crystal  case  theory  remark  log10(k1/s⁻¹), forward step, T = 200 °C  log10(k1/s⁻¹), forward step, T = 300 °C  log10(k1/s⁻¹), forward step, T = 400 °C  log10 of the site-normalized backward rate constant in s⁻¹ at unit coverages, 300 °C
the reaction Al(C2H5)(hfac)* → Al(hfac)* + C2H5* on Al/Cu-terminated η2-CuAl(001) (axes b < c < a)  hfac: hexafluoroacetylacetonate  harmonic transition-state theory on optB88-vdW//rev-vdW-DF2  the same calculation in rev-vdW-DF2 missed its lab check on barriers  -4.3  -1.4  0.7  3.1